Within PBE0-D3(BJ)//ωB97X-D3(BJ), gas-phase CH3OH activation by RuCl2(CO)2 through oxidative addition to yield RuH(CH3O)Cl2(CO)2 (remark: the same calculation in ωB97M-V missed its lab check on activation energies) is found to have an activation enthalpy ΔH‡ at 298 K for the singlet pathway from isolated reactants of 128.1 kJ/mol.